We ran PBEsol on SrSn4 (I4/mmm) and found that its density of electronic states g(E) within roughly 0.2 eV on either side of the Fermi level is 0.466 states/eV per atom, its shear modulus (VRH average) is 6.36 GPa, its modulus of elasticity (Hill average) is 18.17 GPa, its single-crystal elastic constant C11 is 64.34 GPa, its single-crystal elastic constant C12 is 48.28 GPa and its single-crystal elastic constant C13 is 26.48 GPa.

When NiAuIn2 (R3m) is calculated with PET-OMat-S (machine-learned potential) (remark: without LO-TO splitting), the maximum zone-center phonon frequency (no LO-TO splitting) is 211 cm-1.

When TaMoVCrC2 (P4mm) (-2% uniaxial strain along [110]) is calculated with HSE06, the V/N is 11.1 A^3/atom.

We ran v2-sregTM on PtAl (Pmmn) and found that its density of electronic states g(E) within roughly 0.2 eV on either side of the Fermi level is 0.396 states/eV per atom and its average band velocity magnitude at E_F is 6.417 10⁵ m/s.